Calculations on interstitial H near the SiO2/Al0.25Ga0.75N interfaces on both polar faces (in a-SiO2, 3.6 Å from interface 2 with the N face (000-1) of Al0.25Ga0.75N, relaxed with 1 O bond(s) at charge +1 and 1 Ga bond(s) at charge -1) with DFT-HSE06 (remark: one site in one model; shallow levels aren't counted; includes a wider rearrangement of the stack) yield a most stable defect charge state with the Fermi energy at the valence-band maximum of Al0.25Ga0.75N of 1 e and a charge state with the lowest formation energy for E_F at the CBM of Al0.25Ga0.75N of -1 e. Calculations on an Al vacancy near the interface of Si3N4 on the polar faces of Al0.25Ga0.75N (IF 1, metal-face (0001) Al0.25Ga0.75N against Si3N4, depth 5.8 Å in Al0.25Ga0.75N, NN: 4 N) with DFT-HSE06 (remark: one site in one model; shallow levels aren't counted; the defect moves or rebonds away from this site) yield a most stable defect charge state with the Fermi energy at the valence-band maximum of Al0.25Ga0.75N of 4 e and a charge state with the lowest formation energy for E_F at the CBM of Al0.25Ga0.75N of -3 e. Calculations on the N_O centre near the interface of Al2O3-capped Al0.25Ga0.75N(0001) (depth 1.1 Å in a-Al2O3 from interface 2 with the N face (000-1) of Al0.25Ga0.75N, site with 3 Al neighbours) with HISS (remark: one site in one model; shallow levels aren't counted) yield a most stable defect charge state with the Fermi energy at the valence-band maximum of Al0.25Ga0.75N of 1 e and a charge state with the lowest formation energy for E_F at the CBM of Al0.25Ga0.75N of -1 e.